compound & space group & case & method & remark & formation energy (E$_{F}$ = E$_{g}$/2) [eV] \\
\hline
CaTiSiO5 & C2/c & Ti on Ca's site, in the growth that favours it most & r²SCAN with HSE06 band edges & further charges may be stable & -1.22 \\